Calculated properties

r2SCAN+rVV10 run on Ga(tBu)3 adsorbed on α-cristobalite SiO2(101) with 4.9 single silanols per nm², intact molecule, surface coverage 0.61 nm^-2 (remark: this method missed its lab check) finished: adsorption energy, defined as E(adsorbate/surface) − E(surface) − E(free adsorbate) = -1.18 eV